First-principles data

1. ZrTiSe2Te2, sheet, +1.5% biaxial strain in its plane: r²SCAN (remark: doubtful) strain energy per atom 4.182 meV/atom
2. FeNiB2 in Amm2, +2.4% uniaxial strain along [010]: PET-OMat-S (machine-learned potential) strain energy per atom 3.655 meV/atom, uniaxial stress (tension positive) 6.085 GPa
3. GeSi2 in P-3m1, -2.4% uniaxial strain along [1-100]: Tersoff (force field) strain energy per atom 5.402 meV/atom, uniaxial stress (tension positive) -3.425 GPa
4. CaCdF4 in No. 166, +2.25% biaxial strain in the (10-10) plane, other dimensions held: PET-OMat-S (machine-learned potential) strain energy per atom 7.971 meV/atom, average in-plane stress (tensile positive) 3.862 GPa
5. Ba2ZrMoO6 in No. 225, -1.2% uniaxial strain along [111]: SevenNet-l3i5 (machine-learned potential) strain energy per atom 1.060 meV/atom, uniaxial stress (tension positive) -1.919 GPa
6. 2H-AlN, -0.75% biaxial strain in the (0001) plane: AM05 strain energy per atom 1.710 meV/atom, average in-plane stress (tensile positive) -3.465 GPa
7. GeBi4Te7 in No. 164, -0.5% uniaxial strain along [0001]: GFN1-xTB (tight binding) strain energy per atom 0.075 meV/atom, uniaxial stress (tension positive) -0.145 GPa
8. ordered Ga0.5Al0.5N in No. 8, +2.4% biaxial strain in the (001) plane: SevenNet-l3i5 (machine-learned potential) strain energy per atom 13.15 meV/atom, average in-plane stress (tensile positive) 7.671 GPa
9. Sn5Sb in No. 8, +1.12% shear strain between [010] and [100]: PET-OMAD-S (machine-learned potential) strain energy per atom 0.138 meV/atom, shearing stress (τ) 0.156 GPa
10. Ga2In2AsSb3 in No. 6, -1% biaxial strain in the (100) plane: LDA strain energy per atom 2.089 meV/atom, average in-plane stress (tensile positive) -1.178 GPa
11. WMo2 in No. 12, -1% biaxial strain in the (001) plane: EAM (force field) strain energy per atom 5.045 meV/atom, average in-plane stress (tensile positive) -5.201 GPa
12. ordered Mo0.75W0.25S2 in No. 25, +1.6% biaxial strain in the (010) plane, other dimensions held: CHGNet 0.3.0+D3(BJ) (machine-learned potential) strain energy per atom 7.343 meV/atom, average in-plane stress (tensile positive) 3.797 GPa
13. Hf2ZrTaO8 in No. 25, +1% biaxial strain in the (001) plane: PBE strain energy per atom 3.655 meV/atom, average in-plane stress (tensile positive) 5.486 GPa
14. ordered Rb0.5K0.5Cl in No. 123, -0.8% uniaxial strain along [001]: PET-OMAD-S (machine-learned potential) strain energy per atom 0.252 meV/atom, uniaxial stress (tension positive) -0.364 GPa
15. wurtzite LiBr in P63mc, -3% uniaxial strain along [1-100]: PBEsol strain energy per atom 1.156 meV/atom, uniaxial stress (tension positive) -0.461 GPa
16. In2GaAlN4 in Pc, -1.6% biaxial strain in the (001) plane: PET-OMat-S+D3(BJ) (machine-learned potential) strain energy per atom 7.289 meV/atom, average in-plane stress (tensile positive) -5.757 GPa
17. Zn2GaIn3O8 in No. 166, -2.4% biaxial strain in the (0001) plane: PBEsol strain energy per atom 13.68 meV/atom, average in-plane stress (tensile positive) -7.382 GPa
18. Pb2InNbO6 in No. 38, -1% biaxial strain in the (100) plane: SevenNet-0 (machine-learned potential) strain energy per atom 0.899 meV/atom, average in-plane stress (tensile positive) -0.976 GPa
19. K2As2SnS6 in No. 147, +0.75% uniaxial strain along [11-20]: PBE strain energy per atom 0.259 meV/atom, uniaxial stress (tension positive) 0.403 GPa
20. Zr5CuPb3 in No. 193, +1% biaxial strain in the (0001) plane, other dimensions held: EAM (force field) (remark: doubtful: it relaxed to a cell whose proportions differ from the given one's by over 8%) strain energy per atom 2.296 meV/atom, average in-plane stress (tensile positive) 1.363 GPa
21. rutile SnO2 in No. 136, -1% biaxial strain in the (110) plane: rigid-ion Morse (force field) strain energy per atom 3.937 meV/atom, average in-plane stress (tensile positive) -5.396 GPa
22. InGa2AlSb4 in No. 25, -1.6% biaxial strain in the (001) plane: LDA strain energy per atom 3.956 meV/atom, average in-plane stress (tensile positive) -1.365 GPa
23. cubic SrTiO3 in No. 221, +0.8% uniaxial strain along [111]: rigid-ion Morse (force field) strain energy per atom 0.722 meV/atom, uniaxial stress (tension positive) 2.392 GPa
24. SiP, 2D slab, -1% biaxial strain in its plane: PET-OMat-S (machine-learned potential) strain energy per atom 2.045 meV/atom, mean in-plane 2D stress (positive = tensile) -1.106 N/m
25. KAlTe2 in No. 140, -2% biaxial strain in the (001) plane: PBEsol strain energy per atom 3.783 meV/atom, average in-plane stress (tensile positive) -0.999 GPa
26. PI3 in No. 148, -1% uniaxial strain along [1-100]: LDA (remark: doubtful: this method may have relaxed the cell to another structure than the given one) strain energy per atom 0.440 meV/atom, uniaxial stress (tension positive) -0.426 GPa
27. InGaN2 in P3m1, -0.5% uniaxial strain along [0001]: PBEsol strain energy per atom 0.320 meV/atom, uniaxial stress (tension positive) -1.288 GPa
28. In6AlAs4Sb3 in R3m, -1% biaxial strain in the (0001) plane: PBEsol strain energy per atom 2.001 meV/atom, average in-plane stress (tensile positive) -1.058 GPa
29. TiSnS4 in No. 74, -1% uniaxial strain along [100]: PBE strain energy per atom 0.689 meV/atom, uniaxial stress (tension positive) -0.889 GPa
30. Co3PdSi4 in No. 146, +2% biaxial strain in the (10-10) plane, other dimensions held: PET-OMat-S (machine-learned potential) strain energy per atom 12.53 meV/atom, average in-plane stress (tensile positive) 8.142 GPa
31. LiC in Immm, +2.4% biaxial strain in the (001) plane, other dimensions held: PBE+D3 strain energy per atom 5.092 meV/atom, average in-plane stress (tensile positive) 2.959 GPa
32. W3Se5S, 2D slab, +1% biaxial strain in its plane: PET-OMat-S (machine-learned potential) strain energy per atom 2.753 meV/atom, mean in-plane 2D stress (positive = tensile) 1.375 N/m